Calculated properties

Formula	Case	Theory	Remark	Solution energy E$_{sol}$ of Al from corundum and H$_{2}$O, with release of monoclinic HfO$_{2}$ [eV per Al]	Dopant-induced shift in the vacuum-level step ΔE$_{vac}$ (dopant side minus far side) [eV]
antipolar o-HfO$_{2}$ (001) film (Pbca, freestanding, 6 cation layers thick)	indexed on a 10.0 × 5.2 × 5.0 Å cell, clean surfaces, 1 Al substituting for Hf and 1 interstitial H per 52 Å² cell, dopants in the surface cation layer	r2SCAN+rVV10	not checked against measurements	-1.170	-0.99